Computed values

[HSE06 on r²SCAN+rVV10 geometries] 4-layer stack of BN in Ab Bc Ca Bc stacking, stacking sequence read from the bottom up, capital letters denote anions (remark: not checked against measurements): calculated energy band gap = 5.5 eV
[hybrid DFT (HSE06)] Sc-doped tetragonal (P42/nmc) ZrO₂ with Sc on 6.25% of cation sites and compensating vacancies on 1.56% of O sites, stress-free, Zr₃₀Sc₂O₆₃ SQS supercell, one configuration (remark: not checked against measurements): calculated energy band gap (counting any defect levels) = 5.6 eV
[DD-PBE0 on r²SCAN+rVV10 geometries] perovskite SrTiO3 with 1 Cd for Sr in 4 formula units, stress-free, space group Cm (remark: not checked against measurements): calculated energy band gap = 3.5 eV
[HSE06 on r²SCAN+rVV10 geometries] polar orthorhombic (Pca21) HfO₂ with Nb on 3.12% of the cation sites and N on 1.56% of the anion sites, fully relaxed, one Hf₃₁NbO₆₃N SQS, lowest unconstrained polarization switching pathway found for 32 f.u.: calculated energy band gap (at the transition state) = 4.7 eV
[HSE06 on r²SCAN+rVV10 geometries] antipolar orthorhombic (Pbca) HfO₂ with Sn on 6.25% of cation sites and uncompensated O vacancies on 3.12% of O sites, stress-free, Hf₃₀Sn₂O₆₂ SQS supercell, one configuration (remark: not checked against measurements): calculated energy band gap (counting any defect levels) = 3.8 eV
[DFT (PBEsol)] polar orthorhombic (Pca21) ZrO2 with Pb on 3.12% of the cation sites and compensating vacancies on 1.56% of the O sites, stress-free, one quasi-random Zr31PbO63 cell (remark: not checked against measurements): calculated energy band gap (counting any defect levels) = 3.0 eV
[rev-vdW-DF2 with spin-orbit coupling] AbA BaB AcA-stacked MoSe₂/MoSe₂/WSe₂ heterotrilayer (bottom layer first), sites labeled bottom to top, uppercase for anions and lowercase for cations, strained to the same lattice parameter (remark: not checked against measurements): calculated energy band gap = 0.8 eV
[HSE06 on r²SCAN+rVV10 geometries] non-polar orthorhombic (Pbcn) Hf0.5Zr0.5O2 with Ga on 12.5% of the cation sites and Nb on 12.5% of the cation sites, stress-free, one quasi-random Hf12Zr12Ga4Nb4O64 cell (remark: not checked against measurements): calculated energy band gap (counting any defect levels) = 4.8 eV